Relaxed structures from a DFT study of one impact of a neutral 5 eV Cl atom on a rearranged form of bare β-Si3N4(0001); incident along the normal, on a line that passes 1.78 Å from N 0.8 Å below the top and 0.46 Å from Si 1.9 Å below the top

They can include metastable forms, forms that only their symmetry keeps from distorting, and reference structures, such as a clean host or a free molecule. Many lattices were held, and may come from another functional. Learned potentials proposed many of the starting structures, and made any amorphous part.

A slab after an impact (1 Cl, 18 H, 60 N and 45 Si atoms, net moment 1 μB), relaxed in r2SCAN with the first 60 atoms held:
124
Lattice="-6.5791 11.3953 0 -13.1581 0 0 0 0 21.5" pbc="T T F"
H -2.251 0.976 2
H -6.299 1.361 2
H -11.187 1.461 2
H -8.83 4.775 2
H -12.878 5.159 2
H -4.608 5.26 2
H -15.409 8.573 2
H -6.299 8.957 2
H -11.187 9.058 2
H -8.612 1.866 2.36
H -13.816 2.727 2.36
H -3.89 3.005 2.359
H -15.191 5.664 2.36
H -7.236 6.525 2.36
H -10.469 6.803 2.359
H -8.612 9.463 2.36
H -13.816 10.323 2.36
H -17.048 10.602 2.359
N -4.386 0 3.197
Si -2.672 0.212 3.197
Si -5.427 1.379 3.197
Si -11.638 2.207 3.197
N -13.362 2.392 3.197
N -8.549 2.426 3.197
N -4.406 2.779 3.197
N -10.965 3.798 3.197
Si -9.251 4.011 3.197
Si -12.006 5.177 3.197
Si -5.059 6.006 3.197
N -15.128 6.225 3.197
N -6.782 6.191 3.197
N -10.985 6.577 3.197
N -4.386 7.597 3.197
Si -15.83 7.809 3.197
Si -5.427 8.975 3.197
Si -11.638 9.804 3.197
N -13.362 9.989 3.197
N -8.549 10.023 3.197
N -17.564 10.375 3.197
N -8.772 0 4.649
N -2.173 1.02 4.649
N -11.188 1.372 4.649
N -6.376 1.406 4.649
Si -8.099 1.591 4.649
Si -14.31 2.42 4.649
Si -3.908 3.586 4.649
N -2.193 3.799 4.649
N -8.752 4.818 4.649
N -12.955 5.205 4.649
N -4.609 5.171 4.649
Si -14.678 5.389 4.649
Si -7.731 6.218 4.649
Si -10.487 7.384 4.649
N -8.772 7.597 4.649
N -15.331 8.617 4.649
N -11.188 8.969 4.649
N -6.376 9.003 4.649
Si -8.099 9.188 4.649
Si -14.31 10.017 4.649
Si -17.066 11.183 4.649
Si -2.676 0.193 6.057
Si -5.358 1.323 6.098
Si -11.708 2.18 6.112
N -8.445 2.448 6.138
N -13.407 2.483 6.11
N -4.368 2.765 6.109
N -10.932 3.712 6.091
Si -9.244 4.007 6.067
Si -11.933 5.117 6.07
Si -5.139 5.974 6.116
N -15.002 6.246 6.147
N -6.83 6.3 6.104
N -10.973 6.575 6.103
N -4.344 7.503 6.086
Si -15.818 7.803 6.068
Si -5.346 8.904 6.065
Si -11.721 9.778 6.116
N -13.41 10.084 6.106
N -17.546 10.364 6.099
N -10.932 11.306 6.091
N -8.414 10.049 6.15
N -2.369 1.288 7.323
N -8.988 5.116 7.317
N -15.56 8.905 7.323
N -11.521 1.209 7.507
N -4.977 5.016 7.516
N -11.544 8.813 7.519
N -6.186 1.149 7.62
Si -7.838 1.731 7.636
Si -14.356 2.566 7.568
Si -3.919 3.661 7.597
N -12.752 4.914 7.627
Si -14.422 5.522 7.65
Si -7.79 6.331 7.566
Si -10.465 7.476 7.576
N -6.15 8.72 7.627
Si -7.816 9.314 7.643
Si -14.361 10.133 7.57
Si -17.022 11.26 7.563
N -8.743 0.202 7.788
N -15.338 3.999 7.804
N -8.742 7.808 7.795
Si -12.686 0.409 8.6
Si -6.179 4.217 8.618
Si -12.75 7.999 8.602
N -7.662 3.086 8.703
N -14.225 6.856 8.73
N -7.59 10.649 8.736
Si -11.498 5.197 8.844
Si -18.051 8.986 8.84
Si -2.053 0.608 8.868
Si -8.768 4.411 8.891
Si -15.33 8.198 8.894
N -13.774 1.717 9.026
N -4.854 3.103 8.983
N -7.258 5.524 9.044
N -11.411 6.887 8.972
N -13.82 9.3 9.037
N -17.955 10.677 8.968
Si -5.176 1.414 9.083
N -3.683 0.57 9.292
N -10.331 4.28 9.505
N -16.889 8.068 9.514
Cl -6.226 0.868 10.743

A slab after an impact (1 Cl, 18 H, 60 N and 45 Si atoms, net moment 0.9 μB), relaxed in PBEsol with the first 60 atoms held:
124
Lattice="-6.5791 11.3953 0 -13.1581 0 0 0 0 21.5" pbc="T T F"
H -2.251 0.976 2
H -6.299 1.361 2
H -11.187 1.461 2
H -8.83 4.775 2
H -12.878 5.159 2
H -4.608 5.26 2
H -15.409 8.573 2
H -6.299 8.957 2
H -11.187 9.058 2
H -8.612 1.866 2.36
H -13.816 2.727 2.36
H -3.89 3.005 2.359
H -15.191 5.664 2.36
H -7.236 6.525 2.36
H -10.469 6.803 2.359
H -8.612 9.463 2.36
H -13.816 10.323 2.36
H -17.048 10.602 2.359
N -4.386 0 3.197
Si -2.672 0.212 3.197
Si -5.427 1.379 3.197
Si -11.638 2.207 3.197
N -13.362 2.392 3.197
N -8.549 2.426 3.197
N -4.406 2.779 3.197
N -10.965 3.798 3.197
Si -9.251 4.011 3.197
Si -12.006 5.177 3.197
Si -5.059 6.006 3.197
N -15.128 6.225 3.197
N -6.782 6.191 3.197
N -10.985 6.577 3.197
N -4.386 7.597 3.197
Si -15.83 7.809 3.197
Si -5.427 8.975 3.197
Si -11.638 9.804 3.197
N -13.362 9.989 3.197
N -8.549 10.023 3.197
N -17.564 10.375 3.197
N -8.772 0 4.649
N -2.173 1.02 4.649
N -11.188 1.372 4.649
N -6.376 1.406 4.649
Si -8.099 1.591 4.649
Si -14.31 2.42 4.649
Si -3.908 3.586 4.649
N -2.193 3.799 4.649
N -8.752 4.818 4.649
N -12.955 5.205 4.649
N -4.609 5.171 4.649
Si -14.678 5.389 4.649
Si -7.731 6.218 4.649
Si -10.487 7.384 4.649
N -8.772 7.597 4.649
N -15.331 8.617 4.649
N -11.188 8.969 4.649
N -6.376 9.003 4.649
Si -8.099 9.188 4.649
Si -14.31 10.017 4.649
Si -17.066 11.183 4.649
Si -2.667 0.199 6.067
Si -5.363 1.311 6.109
Si -11.699 2.171 6.121
N -13.402 2.491 6.114
N -8.436 2.451 6.148
N -4.364 2.757 6.116
N -10.929 3.709 6.098
Si -9.24 4.013 6.082
Si -11.939 5.109 6.077
Si -5.131 5.966 6.126
N -6.826 6.295 6.112
N -10.98 6.57 6.104
N -4.341 7.499 6.094
Si -15.815 7.814 6.084
Si -5.352 8.898 6.071
Si -11.71 9.771 6.124
N -13.405 10.08 6.112
N -17.551 10.361 6.098
N -10.925 11.302 6.094
N -14.996 6.252 6.156
N -8.412 10.049 6.158
N -2.358 1.312 7.325
N -9.013 5.147 7.337
N -15.582 8.937 7.347
N -11.522 1.202 7.522
N -4.971 5.005 7.529
N -11.539 8.806 7.532
N -6.186 1.121 7.637
Si -14.331 2.586 7.593
Si -3.912 3.637 7.619
N -12.759 4.887 7.643
Si -7.773 6.349 7.588
Si -10.456 7.456 7.585
N -6.155 8.693 7.641
Si -14.344 10.155 7.591
Si -17.02 11.241 7.575
Si -7.834 1.73 7.654
Si -14.425 5.525 7.665
Si -7.818 9.321 7.66
N -8.744 0.21 7.806
N -15.337 4.008 7.826
N -8.74 7.816 7.813
Si -12.701 0.401 8.614
Si -6.176 4.206 8.633
Si -12.744 7.995 8.615
N -7.657 3.09 8.715
N -14.216 6.861 8.746
N -7.594 10.66 8.748
Si -11.479 5.176 8.846
Si -18.034 8.969 8.843
Si -2.091 0.619 8.893
Si -8.765 4.417 8.913
Si -15.331 8.204 8.919
N -4.853 3.088 9.007
N -11.404 6.872 8.987
N -17.955 10.667 8.989
Si -5.158 1.382 9.123
N -13.774 1.726 9.054
N -7.249 5.531 9.069
N -13.815 9.306 9.061
N -3.692 0.543 9.36
N -10.327 4.246 9.541
N -16.89 8.034 9.548
Cl -6.303 0.885 10.749

A slab after an impact (1 Cl, 18 H, 60 N and 45 Si atoms, net moment 1 μB), relaxed in RPBE with the first 60 atoms held:
124
Lattice="-6.5791 11.3953 0 -13.1581 0 0 0 0 21.5" pbc="T T F"
H -2.251 0.976 2
H -6.299 1.361 2
H -11.187 1.461 2
H -8.83 4.775 2
H -12.878 5.159 2
H -4.608 5.26 2
H -15.409 8.573 2
H -6.299 8.957 2
H -11.187 9.058 2
H -8.612 1.866 2.36
H -13.816 2.727 2.36
H -3.89 3.005 2.359
H -15.191 5.664 2.36
H -7.236 6.525 2.36
H -10.469 6.803 2.359
H -8.612 9.463 2.36
H -13.816 10.323 2.36
H -17.048 10.602 2.359
N -4.386 0 3.197
Si -2.672 0.212 3.197
Si -5.427 1.379 3.197
Si -11.638 2.207 3.197
N -13.362 2.392 3.197
N -8.549 2.426 3.197
N -4.406 2.779 3.197
N -10.965 3.798 3.197
Si -9.251 4.011 3.197
Si -12.006 5.177 3.197
Si -5.059 6.006 3.197
N -15.128 6.225 3.197
N -6.782 6.191 3.197
N -10.985 6.577 3.197
N -4.386 7.597 3.197
Si -15.83 7.809 3.197
Si -5.427 8.975 3.197
Si -11.638 9.804 3.197
N -13.362 9.989 3.197
N -8.549 10.023 3.197
N -17.564 10.375 3.197
N -8.772 0 4.649
N -2.173 1.02 4.649
N -11.188 1.372 4.649
N -6.376 1.406 4.649
Si -8.099 1.591 4.649
Si -14.31 2.42 4.649
Si -3.908 3.586 4.649
N -2.193 3.799 4.649
N -8.752 4.818 4.649
N -12.955 5.205 4.649
N -4.609 5.171 4.649
Si -14.678 5.389 4.649
Si -7.731 6.218 4.649
Si -10.487 7.384 4.649
N -8.772 7.597 4.649
N -15.331 8.617 4.649
N -11.188 8.969 4.649
N -6.376 9.003 4.649
Si -8.099 9.188 4.649
Si -14.31 10.017 4.649
Si -17.066 11.183 4.649
Si -2.661 0.197 6.087
Si -5.364 1.316 6.143
Si -11.706 2.166 6.139
N -13.415 2.483 6.136
N -4.366 2.768 6.142
N -10.928 3.706 6.114
Si -9.234 4.013 6.102
Si -11.939 5.114 6.102
Si -5.141 5.96 6.145
N -6.843 6.284 6.136
N -10.981 6.583 6.126
N -4.343 7.496 6.109
Si -15.811 7.81 6.103
Si -5.353 8.904 6.097
Si -11.718 9.764 6.145
N -13.42 10.071 6.136
N -17.552 10.372 6.12
N -10.926 11.299 6.12
N -8.418 2.452 6.17
N -14.981 6.25 6.18
N -8.395 10.047 6.181
N -2.36 1.288 7.379
N -9.025 5.13 7.391
N -15.593 8.913 7.401
N -11.527 1.216 7.566
Si -14.338 2.576 7.636
N -4.977 5.021 7.575
Si -7.783 6.342 7.634
Si -10.464 7.464 7.631
N -11.547 8.818 7.579
Si -14.354 10.142 7.636
Si -17.026 11.249 7.617
N -6.17 1.13 7.7
Si -7.829 1.735 7.697
Si -3.92 3.648 7.667
N -12.745 4.893 7.689
Si -14.42 5.527 7.711
N -6.142 8.702 7.688
Si -7.814 9.327 7.707
N -8.745 0.211 7.855
N -15.339 4.008 7.88
N -8.743 7.819 7.867
Si -12.701 0.415 8.687
Si -6.179 4.222 8.706
Si -12.748 8.005 8.69
N -7.667 3.086 8.787
N -14.226 6.848 8.826
N -7.601 10.652 8.83
Si -11.478 5.183 8.923
Si -18.033 8.98 8.92
Si -2.101 0.617 8.969
Si -8.783 4.414 8.989
Si -15.348 8.194 8.996
N -13.781 1.746 9.135
N -4.839 3.113 9.095
N -11.391 6.89 9.073
N -13.826 9.319 9.14
N -17.939 10.688 9.072
Si -5.161 1.4 9.226
N -7.258 5.552 9.15
N -3.701 0.533 9.469
N -10.343 4.236 9.647
N -16.907 8.027 9.655
Cl -6.292 0.935 10.894
